Computed values

r²SCAN on r²SCAN+rVV10 geometries predicts that a Cl atom (bonded to C of the surface) of reacted SiCl4 (split into Cl3Si (on C) and Cl (on C)) on clean diamond C(100)(2×1), symmetric-dimer reconstruction (areal coverage of 0.99 per square nanometer) (remark: other products may be lower) has a ground-state partial charge on Cl from Bader analysis of -0.23 e, a Bader charge on core-ionised Cl, counting the hole's positive charge of 0.24 e and a Bader electron gain ΔN of the adsorbate in response to core ionization (overestimates the transferred charge) of 0.45.

r²SCAN on r²SCAN+rVV10 geometries gives a Cl atom (bonded to W) of intact adsorbed WCl5 on pristine TiN(100) (areal coverage of 0.86 per square nanometer) a ground-state partial charge on Cl from Bader analysis of -0.57 e.